We ran vdW-DF3-opt1 on Cs<sub>2</sub>PtH<sub>4</sub>(100) surface (P4<sub>2</sub>/mnm) (6.1 Å slab) and found that its calculated energy gap is 2.89 eV.

We ran hybrid DFT (HSE06) on Cs<sub>2</sub>PtHgBr<sub>6</sub> (I4/mmm) and found that its calculated largest gap near E<sub>F</sub> is 2.000 eV and its calculated HOMO-LUMO energy gap ΔE<sub>HL</sub> is 2.000 eV.

When a (100) slab of KMnCl<sub>3</sub> (potassium manganese trichloride) (P4/mbm) (3.4 Å slab) is calculated with HSE06+SOC (remark: not the ground state), the valence band maximum below the vacuum level is 6.17 eV.

We ran DFT-PBEsol on the (010) surface of BaV2O6 (P21/c) (5.3 Å film) and found that its surface energy is 0.56 J m-2.

We ran DFT-PBEsol on Sc<sub>4</sub>Co<sub>3</sub>Ge (P4/mmm) and found that its total magnetic moment per atom is 0.13 μB/atom.

We ran DFT-PBEsol on palladium replacing rhodium (PdRh) (site 2 of 2) in La<sub>8</sub>Rh<sub>5</sub>Ag (I-4) (site fraction 1/10) and found that its density of states within about 0.4 eV of the Fermi energy is 0.705 states/eV per atom.

When Ge2Si (C2) is calculated with DFT (r2SCAN), the lattice parameter a is 8.297 Å, the cell parameter along the b axis is 8.236 Å and the length of lattice vector c is 7.017 Å.

When K<sub>2</sub>LiGaAs<sub>2</sub>(110) surface (Cmce) (4.8 Å slab) is calculated with DFT (r2SCAN), the calculated energy gap is 1.30 eV.